Calculated properties

With r²SCAN+rVV10 with HSE06 band edges, we obtain for interstitial selenium in alpha-stannous selenide (in the growth limit that most favours this defect) (remark: further charges may be stable) an E_form at the VBM (q = 0) of 1.84 eV, an E_form at the VBM (q = -1) of 2.98 eV and an E_form at the VBM (q = -2) of 3.72 eV.

Calculations on a silicon atom occupying a nitrogen lattice site in yttrium cyanamide (Y2(CN2)3) (space group R-3c, no. 167) (chemical potential limit: equilibrium with host decomposition phases) with r²SCAN with HSE06 band edges (remark: further charges may be stable) yield an E_form at the VBM (q = +3) of -0.12 eV, an E_form at the VBM (q = +2) of 2.27 eV, an E_form at the VBM (q = +1) of 3.88 eV, an E_form at the VBM (q = 0) of 6.10 eV and an E_form at the VBM (q = -1) of 9.27 eV.

With r²SCAN with HSE06 band edges, we obtain for an oxygen vacancy in titanium tin oxide (TiSnO4) (space group Cm, no. 8) (2a position (0.12, 0, 0.78), optimal growth conditions for forming this defect) (remark: further charges may be stable) an E_form at the VBM (q = +2) of -4.00 eV and an E_form at the VBM (q = +1) of -0.81 eV.

Calculations on a phosphorus vacancy in Cd2GeSiP4 (space group I-4, no. 82) (in the growth limit that most favours this defect) with r²SCAN with HSE06 band edges yield an E_form at the VBM (q = +3) of 1.42 eV, an E_form at the VBM (q = +2) of 1.39 eV, an E_form at the VBM (q = +1) of 1.37 eV, an E_form at the VBM (q = 0) of 2.18 eV, an E_form at the VBM (q = -1) of 3.05 eV and an E_form at the VBM (q = -2) of 4.95 eV.

Calculations on Zr on Y's site in Y2ScN3 (space group P-3m1) (in the growth that favours it most) with r²SCAN with HSE06 band edges (remark: further charges may be stable; Its formation energy is below zero at every Fermi level, so either the crystal takes up this defect in bulk, or a competing phase that would limit it isn't listed) yield an E_form at the VBM (q = +1) of -1.34 eV and an E_form at the VBM (q = 0) of -0.35 eV.

With r²SCAN with HSE06 band edges, we obtain for Nb on Te's site in Cu10Te4S13 (space group Cm) (site 2a at 0.7 0 0.47, in the growth that favours it most) (remark: further charges may be stable) an E_form at the VBM (q = +1) of 1.84 eV and an E_form at the VBM (q = 0) of 2.95 eV.

With r²SCAN with HSE06 band edges, we obtain for interstitial tantalum in M'-type lutetium orthotantalate (in the growth limit that most favours this defect) an E_form at the VBM (q = -1) of 9.68 eV.

Calculations on a selenium atom occupying a sulfur lattice site in RbBS3 (space group P2_1/c, no. 14) (Wyckoff 4e, fractional coordinates (0.43, 0.68, 0.67), defect formation energy minimized over allowed chemical potentials) with r²SCAN with HSE06 band edges (remark: further charges may be stable) yield an E_form at the VBM (q = 0) of 0.13 eV.